Formula  Symmetry  Case  Theory  Remark  Result
ordered inverse spinel O4SnZn2  P4122, #91  -  r2SCAN  -  volume per atom 11.6 Å^3/atom
ScAu  Pm-3m  (110) surface, ending in ScAu over ScAu  r2SCAN  -  surface energy 1.22 J m⁻²
ordered BaSe0.8S0.2  Immm, #71  N-on-Se substitution, site 4j at 0.5 0 0.1, in the growth that favours it most  r²SCAN+rVV10 with HSE06 band edges  -  midgap formation energy 1.71 eV
GaO6Sr2Ta  I4/m, #87  Cr-on-Ta substitution  r²SCAN with HSE06 band edges  -  ε(+1/0) − Ev 1.46 eV; Ec − ε(+1/0) 4.20 eV; ε(0/−1) − Ev 1.87 eV; Ec − ε(0/−1) 3.79 eV; ε(−1/−2) − Ev 2.62 eV; Ec − ε(−1/−2) 3.04 eV
Al7BN8(010) surface  Cm, #8  outermost layer N, subsurface Al4N2, from the bulk band edges  r2SCAN  -  E_vac − E_CBM 1.30 eV
In4Se3(100) surface  Pnnm, #58  outermost layer InSe2, subsurface InSe, from the bulk band edges  HSE06  -  E_vac − E_CBM 4.92 eV
hexagonal Al2O4Sr  P63, #173  Pm-on-Sr substitution, site 2b at 1/3 2/3 0.48  r²SCAN with HSE06 band edges  further charges may be stable  no-phonon line energy for hole trapping by the defect in charge state 0 5.27 eV; relaxation energy E_rel (hole capture, initial charge 0) 1.18 eV; average phonon energy for hole capture in charge state 0 58 meV; lower limit on the Huang–Rhys factor for hole capture by a center of charge 0 20.6; classical barrier ΔEb for non-radiative hole capture in the 0 charge state 3.53 eV; emission peak energy for radiative hole capture in charge state 0 4.09 eV
C6H8CdN10O4  C2/c, #15  -  r²SCAN+rVV10  -  interlayer spacing in the crystal 4.14 Å; min. interlayer contact length 1.84 Å